Computed values

Within r²SCAN, Mg$_2$GaO$_2$(BO$_3$) [P2/m] is found to have a theoretical band gap of 2.50 eV.
TlHgF$_3$ [Pm$\bar{3}$m] was studied in HSE, where its theoretical band gap equals 3.32 eV.
Within HSEsol, Mg$_3$BePo$_4$ [P$\bar{4}$3m] is found to have a theoretical band gap of 1.80 eV.
CuCdBS$_3$ [C2] was studied in HSEsol, where its theoretical band gap equals 2.44 eV.